First-principles data

crystal; space group; system; method; remark; result
W3ReSe8; No. 187; P = 4.5 GPa; LDA; doubtful: the average over energy may be far from the value at the Fermi level itself, and can even change the other way; D(E) averaged from about 0.4 eV below to about 0.4 eV above E_F 0.233 states/eV per atom
GaBi; P4/nmm; on the lattice of InBi; rSCAN; -; D(E) averaged from about 0.4 eV below to about 0.4 eV above E_F 0.399 states/eV per atom
CuNiRh4S8; F-43m; -; PBE; -; D(E) averaged from about 0.4 eV below to about 0.4 eV above E_F 0.607 states/eV per atom
Ba2Pd7Hg3O14; No. 12; under uniaxial strain of -1.2% in the [001] direction; PBE; -; "D(E) averaged from about 0.4 eV below to about 0.4 eV above E_F 0.179 states/eV per atom; E_strain 0.762 meV atom⁻¹; stress along the uniaxial loading direction (positive for tension) -1.498 GPa"
Hf3WO8; No. 47; ε_biax = +1% in the (001) plane; r2SCAN; doubtful: the average over energy may be far from the value at the Fermi level itself, and can even change the other way; D(E) averaged from about 0.4 eV below to about 0.4 eV above E_F 0.402 states/eV per atom
Ni4P3S5; No. 146; -; r2SCAN; -; D(E) averaged from about 0.4 eV below to about 0.4 eV above E_F 0.539 states/eV per atom
Hf2TaNbC4; P2/m; -; WC; -; D(E) averaged from about 0.4 eV below to about 0.4 eV above E_F 0.287 states/eV per atom
HfRe2; No. 194; -; PBEsol; -; D(E) averaged from about 0.4 eV below to about 0.4 eV above E_F 0.853 states/eV per atom
W3MoGeSi7; No. 8; -; r2SCAN+rVV10; -; D(E) averaged from about 0.4 eV below to about 0.4 eV above E_F 0.107 states/eV per atom
Pb3Ge13; No. 156; P = 2 GPa; SCAN; -; D(E) averaged from about 0.4 eV below to about 0.4 eV above E_F 0.159 states/eV per atom
VNbC2; No. 74; -; WC; -; D(E) averaged from about 0.4 eV below to about 0.4 eV above E_F 0.481 states/eV per atom
W3TiS6Se2; No. 44; -; rev-vdW-DF2; -; D(E) averaged from about 0.4 eV below to about 0.4 eV above E_F 0.309 states/eV per atom
Cd4Pd3AuPb4; No. 21; -; PBEsol; -; D(E) averaged from about 0.4 eV below to about 0.4 eV above E_F 0.427 states/eV per atom
Zr2CN; No. 69; -; PBEsol; -; D(E) averaged from about 0.4 eV below to about 0.4 eV above E_F 0.235 states/eV per atom
δ-molybdenum mononitride; No. 186; strained +4.5% in shear between [0001] and [1-100]; PBEsol; doubtful: the cells may differ in a second way, such as a distortion that only some of them made, so their differences needn't come from the stated change; "D(E) averaged from about 0.4 eV below to about 0.4 eV above E_F 0.415 states/eV per atom; E_strain 19.17 meV atom⁻¹; shear stress component 13.32 GPa"
CrOsO6; No. 127; ε_biax = -1% in the (001) plane; PBEsol; -; "D(E) averaged from about 0.4 eV below to about 0.4 eV above E_F 0.446 states/eV per atom; E_strain 2.301 meV atom⁻¹; half-trace of the in-plane stress tensor (compression negative) -2.719 GPa"
MoSTe; No. 156; ε_biax = +1.6% in the (0001) plane; PBE+D3(BJ); -; "D(E) averaged from about 0.4 eV below to about 0.4 eV above E_F 0.111 states/eV per atom; E_strain 6.299 meV atom⁻¹; half-trace of the in-plane stress tensor (compression negative) 3.175 GPa"
TiMoN; No. 15; -; r2SCAN; -; D(E) averaged from about 0.4 eV below to about 0.4 eV above E_F 0.541 states/eV per atom
Zr2PbSi3; C2/m; -; WC; -; D(E) averaged from about 0.4 eV below to about 0.4 eV above E_F 0.337 states/eV per atom
Ta3VS10; No. 6; -; LDA; -; D(E) averaged from about 0.4 eV below to about 0.4 eV above E_F 0.397 states/eV per atom
ZrTaNb4N6; No. 156; ε_biax = -1.5% in the (0001) plane; PBEsol; -; "D(E) averaged from about 0.4 eV below to about 0.4 eV above E_F 0.234 states/eV per atom; E_strain 11.58 meV atom⁻¹; half-trace of the in-plane stress tensor (compression negative) -11.61 GPa"
La5Pb3; No. 193; -; r2SCAN; -; D(E) averaged from about 0.4 eV below to about 0.4 eV above E_F 0.879 states/eV per atom
MnFe2Pd4Ni5; No. 25; (001) biaxial strain, ε_∥ = +2%, ε_⊥ = 0; LDA; -; "D(E) averaged from about 0.4 eV below to about 0.4 eV above E_F 1.009 states/eV per atom; spin polarization near the Fermi level -39.75 %; largest local spin magnetic moment μ_spin 3.420 Bohr magnetons"
W3MoS4Te4; No. 6; under uniaxial strain of +3% in the [010] direction; LDA; -; "D(E) averaged from about 0.4 eV below to about 0.4 eV above E_F 0.321 states/eV per atom; E_strain 8.823 meV atom⁻¹; stress along the uniaxial loading direction (positive for tension) 4.109 GPa"